Simulation summary

When Rh2PtIn [P4/mmm] is calculated with N12, the formation energy is -0.3 eV per atom.

When Ag1 Cd1 Ga1 S1 Se2 [#1] is calculated with PET-OMat-S (machine-learned potential), the formation energy is -0.5 eV per atom.

When Zr2AlC [R-3m] is calculated with PBEsol, the formation energy is -0.7 eV per atom.

When Ca1 Mg5 N4 [#5] is calculated with r2SCAN, the formation energy is -0.8 eV per atom.

We ran PBEsol on MgLu3N [Pm-3m] and found that its formation energy is -0.8 eV per atom.

We ran LDA on ordered In₀.₅Al₁.₅Ru [#123] and found that its formation energy is -0.4 eV per atom.

When Al1 As1 B1 N1 [#160] is calculated with r2SCAN, the formation energy is -0.7 eV per atom.

When Cr1 Nb1 O6 Sr2 [#12] is calculated with WC (remark: not the ground state; doubtful: it includes the strain energy of another functional's geometry), the formation energy is -2.9 eV per atom.

When Ga1 In5 Ir4 Pd2 [#139] is calculated with HSE06, the formation energy is -0.4 eV per atom.

We ran PET-MAD-S 1.6 (machine-learned potential) on In2 Se5 Sn1 [#1] and found that its formation energy is -0.5 eV per atom.

We ran PBEsol on N1 Ti4 [#221] and found that its formation energy is -0.8 eV per atom.

When BeZnTe2 [P3m1] is calculated with PET-OMAD-S+D3(BJ) (machine-learned potential), the formation energy is -0.3 eV per atom.

We ran SCAN+rVV10 on Ca4 S7 Se1 Sn2 [#6] (remark: doubtful: it includes the strain energy of another functional's geometry) and found that its formation energy is -1.6 eV per atom.

We ran r2SCAN+SOC on ordered CdSe₀.₆Te₀.₄ [#160] and found that its formation energy is -0.7 eV per atom.

We ran HSE06 on N1 Sc2 Sn1 Ti1 [#123] (remark: doubtful: it includes the strain energy of another functional's geometry) and found that its formation energy is -1.1 eV per atom.

When ordered HgTe₀.₂₅Se₀.₇₅ [#215] is calculated with PBEsol+D3(BJ), the formation energy is -0.1 eV per atom.

We ran r2SCAN on Ta2NbAl9 [Fmmm] and found that its formation energy is -0.4 eV per atom.

When Ga1 Ir1 Sr1 Ti1 [#216] is calculated with r2SCAN, the formation energy is -0.2 eV per atom.

When Sr2AuO2Cl [R-3m] is calculated with PBEsol, the formation energy is -2.1 eV per atom.

We ran HSE06 on Hf1 Nb4 [#12] and found that its formation energy is 0.1 eV per atom.

When Al3 N1 P2 [#156] is calculated with PBEsol, the formation energy is -0.6 eV per atom.

We ran LDA on CdHgZn2Te4 [P3m1] (remark: doubtful: it includes the strain energy of another functional's geometry) and found that its formation energy is -0.3 eV per atom.

Experiment gives CaTiO3 (Pnma) a formation enthalpy of -1658.5 kJ/mol (298 K). We ran r2SCAN+D3(BJ) on calcium titanate [#161] and found that its formation energy is -3.5 eV per atom.

When sodium manganese dioxide [#13] is calculated with HSE06 (remark: doubtful: it includes the strain energy of another functional's geometry), the formation energy is -1.9 eV per atom.